crystal  symmetry  case  theory  remark  isotropic component of the boron-11 hyperfine interaction [MHz]  ¹¹B anisotropic hyperfine constant b (A∥ = a + 2b) [MHz]
h-BN  P63/mmc  O on N's site next to Si on B's site, at the measured lattice, charge +1, spin 1/2, about Cs symmetry, nucleus: B with 3 N at 1.42 to 1.47 Å, 2.65 Å from the atom with the most spin, mean of 2 alike  r²SCAN on HSE06 geometries  in a test radical the isotropic part was over 25% off the all-electron value  -1.15  0.74